First-principles data

* Mg2MnAsN (P4/mmm): r²SCAN largest local moment 3.67 μ_B, saturation magnetization 0.00 T, energy gain of the FM state over the most stable alternative spin configuration -201.1 meV per magnetic atom